Simulation summary

- Sr2Ca2Sb2O (I4/mmm): DFT (r2SCAN) bulk elastic modulus 49 GPa
- TaTm5N6 (C2/m, #12): DFT (r2SCAN) (remark: 4f moments left out) net magnetic moment μ 0.00 μ_B/atom
- SnCu4P10 (R3m, #160): hybrid DFT (HSE06) theoretical E_gap 1.04 eV
- VWO4 (Pbcn), (010) surface: DFT (r2SCAN) surface formation energy 1.27 J/m^2
- D022 Al3Ti (I4/mmm, #139), (112) surface plane: DFT (r2SCAN) vacuum work function 4.21 eV
- testibiopalladite (PdSbTe): DFT (r2SCAN) resistivity × mean free path (ρλ) 20.5 10⁻¹⁶ Ω m², resistivity–mean free path product along the most favorable axis 20.5 10⁻¹⁶ Ω m², ρ_0λ along the worst transport axis 20.5 10⁻¹⁶ Ω m², transport spin polarization (negative if minority spins dominate) 0.00 %
- Fe2MgBa2B2P4O18 (P1, #1): r²SCAN+U density ρ 3.99 g/cm³, energy above the lowest-energy combination of other phases 10 meV/atom
- Al2Sr3O6 (C2/m, #12): DFT (r2SCAN) net magnetic moment μ 0.00 μ_B/atom
- Zr4IrGa (P4/mcc): DFT-PBEsol net magnetic moment μ 0.00 μ_B/atom
- Ba10GdY4Cu15O35 (Pmmm): DFT (r2SCAN) elastic shear modulus 65 GPa, Young's modulus 167 GPa
- Ni: DFT (r2SCAN) density ρ 9.26 g/cm³, energy above the lowest-energy combination of other phases 0 meV/atom, cohesion energy 4.65 eV/atom, density of states at the Fermi energy 1.18 per eV per atom; vs lab value: density = 8.9 g/cm³ (cubic, 293 K), cohesive energy = 102.8 kcal/mol (298 K)
- PdSbO4 (Cmmm, #65), (010) surface plane: r²SCAN+rVV10 vacuum work function 6.56 eV
- FeAgF5 (C2/c, #15): r²SCANh theoretical E_gap 2.39 eV
- Hf2Ba3O7 (I4/mmm, #139): G0W0 with the Bethe-Salpeter equation (from r²SCAN) theoretical optical gap E_opt from G_0W_0 plus the Bethe-Salpeter equation 5.19 eV, G0W0-BSE energy of the first direct exciton 5.29 eV, theoretical electron–hole binding energy counted in the optical gap E_opt 0.52 eV
- ZnCdTe2 (P-4m2, #115), (113) surface plane: r²SCAN+rVV10 surface formation energy 0.54 J/m^2
- RuGd3O7 (Cmcm, #63): DFT (r2SCAN) highest magnetic moment on any atom 6.88 Bohr magnetons, magnetization 0.00 T, magnetic energy difference ΔE = E_other − E_FM (lowest-energy other order) -8 meV per magnetic atom
- Mn2La2O3Se2 (I4/mmm, #139): DFT (r2SCAN) net magnetic moment μ 0.00 μ_B/atom
- K3OBr (Pm-3m, #221): diffusion Monte Carlo on cohesion (with LDA's fixed nodes) DMC cohesive energy 2.85 eV/atom
- Na2Mg(SO4)2 (P-3): DFT (r2SCAN) elastic shear modulus 25 GPa, Young's modulus 66 GPa
- Pd3CaP2 (C2/m, #12), (001) surface plane: DFT (r2SCAN) surface formation energy 1.07 J/m^2
- SnPb4TeS4 (R3m, #160): HSE06+D3 theoretical E_g^dir 0.50 eV, density ρ 7.61 g/cm³, energy above the lowest-energy combination of other phases 30 meV/atom
- Au4Ag5Li (Cmmm, #65): DFT (r2SCAN) net magnetic moment μ 0.00 μ_B/atom
- monoclinic TaBiBa2O6: DFT (r2SCAN) density ρ 8.01 g/cm³, energy above the lowest-energy combination of other phases 10 meV/atom, cohesion energy 5.91 eV/atom
- RbSeS4 (P-1, #2): r²SCAN+rVV10 net magnetic moment μ 0.00 μ_B/atom